Calculations on the Fe 2p core level of Zr2Fe (space group I4/mcm) (reference: LaFePO, in space group 129) with r2SCAN yield a binding energy from the Fermi level of 706.95 eV, a binding energy shift of 0.15 eV, an initial state part of the shift of 0.24 eV and a screening part of the shift of -0.09 eV.
With HSE06 + SOC, we obtain for mobile electrons in Na4TiO4 (space group #2) a Seebeck coefficient at 600 K (doping 1e+18 per cm³) of -518 μV/K, a Seebeck coefficient at 600 K (doping 1e+19 per cm³) of -322 μV/K and a Seebeck coefficient at 600 K (doping 1e+20 per cm³) of -143 μV/K.
With r2SCAN+rVV10, we obtain for BaMnSe2 (space group P21/c) an isochoric specific heat at 298 K of 0.275 J/(g K).
With r2SCAN, we obtain for MgAl2SiN4 (space group #121) a strongest infrared line of 679 cm-1, a strongest infrared line's intensity of 3080 km/mol, a total infrared intensity of 8330 km/mol and a highest polar longitudinal frequency of 964 cm-1.
Calculations on BiAu3O6 (space group #12) (T = 300 K) with r2SCAN yield a frequency below which heat is carried (50%) of 50 cm-1 and a frequency below which heat is carried (90%) of 180 cm-1.
Calculations on MnInGaO4 (space group #74) (T = 600 K) with r2SCAN+U yield a frequency below which heat is carried in 100 nm grains (50%) of 82 cm-1 and a frequency below which heat is carried in 100 nm grains (90%) of 234 cm-1.
With r2SCAN+rVV10, we obtain for MgIn2Se4 (space group #166) (T = 600 K) a frequency below which heat is carried (50%) of 44 cm-1 and a frequency below which heat is carried (90%) of 80 cm-1.
With r2SCAN, we obtain for BaBe2(BO3)2 (space group #70) a nearest neighbours (B–O) of 1.37 Å, a nearest neighbours (Be–O) of 1.60 Å and a nearest neighbours (Ba–O) of 2.80 Å.